Computed values

Task: estimate the ωB97X-D3(BJ) result for the reaction MoO2F2 + HN(CH3)2 → MoO2(N(CH3)2)F + HF in the gas phase.
Answer: Mo-F distance (reacting bond in the first reactant) 1.84 Å, Mo-F Mayer bond order (reacting bond in the first reactant) 0.82, Hirshfeld charge on the Mo in the first reactant 1.10 e, H-N distance (reacting bond in the second reactant) 1.01 Å and H-N Mayer bond order (reacting bond in the second reactant) 0.98